Simulation summary

At the r²SCAN level, Va$_{B}^{×}$ in CuAl2-type Mo$_{2}$B (boron-rich environment) (remark: Another defect let the crystal relax to a form that is 6 meV per atom lower, so the crystal may be unstable, though in a metal so small a gain may come from the sampling of k-points) shows a formation energy before relaxation of 2.29 eV and a change in total magnetic moment of 0.0 μB.

According to r2SCAN+rVV10 with HSE06 band edges, S$_{Bi}$ in ScBiS$_{3}$ in P2$_{1}$/m, #11 has a zero-phonon line for electron capture in charge state 0 of 1.13 eV, a lattice relaxation energy for electron capture by the 0 charge state of 0.46 eV, a PL band maximum ħω_max for radiative capture of a CBM electron in charge state 0 of 0.67 eV and an emission FWHM at room temperature for electron capture in charge state 0 of 0.37 eV.